The reaction O-H* + PCl3 → O-PCl2* + HCl on amorphous SiO2 surface with an OH density of 4.1 nm⁻² (at a gas pressure of 10 Pa, in a 1.45 nm² simulation cell) was studied in transition-state theory on ωB97M-V//r2SCAN+rVV10 (remark: not checked against measurements; one patch of a glass that a learned potential made; the slab has a lower form), where its Ea for desorption of the gaseous product (Arrhenius, 250 °C) equals 0.24 eV and its log10 of the rate coefficient for desorption of the gaseous product in s⁻¹ at 250 °C equals 12.9.